Calculated properties

| Formula | Space group | Functional | Remark | ΔH_mix relative to AcZn2PN4 (I-42m) and AcZn2PAs4 (I-42m) [meV/atom] |
|---|---|---|---|---|
| Zn2AcPAsN3 | #8 | PBEsol | doubtful: the cell and its end members may not have kept one structure | 40.63 |